Simulation summary

With rMS-RPBEl, we obtain for HgGaAlSe4 (I-4) a formation energy of -0.6 eV atom⁻¹.